Computed values

Formula; Symmetry; Case; Functional; Energy of substitution [eV]
N3 Ta1 Zr1; Pnma, #62; germanium-on-tantalum substitution, 1 in 8; hybrid DFT (HSE06); 5.60